Simulation summary

formula; space group; method; bandgap calculated with G0W0 [eV]
CsPb2Cl9; P6_3/mmc, No. 194; G₀W₀@r2SCAN; 3.44
PbZn2TiO6; R3, No. 146; G₀W₀@r2SCAN; 2.65
InSnF7; P2_1, No. 4; G₀W₀@r2SCAN; 7.59
BiVO4; Pbcn; G₀W₀@r2SCAN; 3.94
LiTiON; P-3m1, No. 164; G₀W₀@r2SCAN; 2.36
ZnTiSb2O6; R3, No. 146; G₀W₀@r2SCAN; 4.08
SnAs2O7; C2/c; G₀W₀@r2SCAN; 5.81
magnesium selenite; R-3, No. 148; G₀W₀@r2SCAN; 7.04
GaTi2VO8; Cmcm, No. 63; G₀W₀@r2SCAN; 2.96
TlBi(AsO4)2; I-4; G₀W₀@r2SCAN; 2.97
Ge2OS; P2_1, No. 4; G₀W₀@r2SCAN; 2.58
Hg2InTaO6; R-3, No. 148; G₀W₀@r2SCAN; 2.61
PbZn4Sn3O12; P1, No. 1; G₀W₀@r2SCAN; 2.76